Calculated properties

* wurtzite gallium mononitride in P63mc, No. 186, point defect B_Ga, charge +1, spin 1/2, about C3v symmetry, nucleus: Ga with 4 N at 1.93 to 2.05 Å, 5.2 Å from the atom with the most spin, mean of 3 alike: r2SCAN on HSE06 geometries ⁶⁹Ga nuclear quadrupole coupling eQV_zz/h 24.0 MHz, spin-up minus spin-down electron count in the atom's Voronoi cell 0.001 electrons
* IGZO in P2/m, Tc incorporated on the Ga sublattice, Ga and Zn ordered in rows, charge +2, spin 1, about Cs symmetry, nucleus: Ga with 4 O at 1.85 to 1.90 Å, 3.26 Å from the atom with the most spin: HSE06 hybrid DFT ⁶⁹Ga nuclear quadrupole coupling eQV_zz/h 9.54 MHz, asymmetry parameter η 0.85, spin-up minus spin-down electron count in the atom's Voronoi cell 0.006 electrons, integrated s spin density inside the atomic PAW sphere 0.003 electrons, spin-up minus spin-down p occupation in the atom's PAW sphere 0.003 electrons
* beta-gallium sesquioxide, point defect Co_Ga, charge -1, spin 3/2, on the Ga site with 6 O at a mean 2.00 Å, about Cs symmetry, nucleus: Ga with 6 O at 1.89 to 2.12 Å, 3.02 Å from the atom with the most spin, mean of 2 alike: HSE06 hybrid DFT ⁶⁹Ga nuclear quadrupole coupling eQV_zz/h -7.72 MHz, asymmetry parameter η 0.25, spin-up minus spin-down electron count in the atom's Voronoi cell 0.000 electrons, integrated s spin density inside the atomic PAW sphere -0.001 electrons